Calculated properties

WMo3Se8 (tungsten molybdenum selenide) (P-6m2, No. 187), -2% biaxial strain in the (0001) plane / rev-vdW-DF2 (remark: doubtful) / orientationally averaged effective hole mass (harmonic average): 1.224 m_0